{"formula": "monoclinic ZrO₂", "sg": "P2₁/c", "case": "(F_{O}–Nb_{Zr}) defect complex, charge +1, spin 1/2, on the O site with 3 Zr at a mean 2.09 Å, about C1 symmetry, nucleus: Nb with 6 O at 1.99 to 2.22 Å and 1 F at 2.23 Å, part of the defect and with the most spin", "xc": "r2SCAN on HSE06 geometries", "remark": "not checked against measurements", "⁹³Nb NQCC [MHz]": 91.8}
{"formula": "monoclinic HfO2", "sg": "P21/c", "case": "F on O's site next to Nb on Hf's site, charge -1, spin 1/2, on the O site with 3 Hf at a mean 2.08 Å, about C1 symmetry, nucleus: Nb with 6 O at 2.10 to 2.28 Å and 1 F at 2.24 Å, part of the defect and with the most spin", "xc": "r2SCAN on HSE06 geometries", "remark": "not checked against measurements; this charge is never the stable one; the sign means little, as η is near 1", "⁹³Nb NQCC [MHz]": 29.1}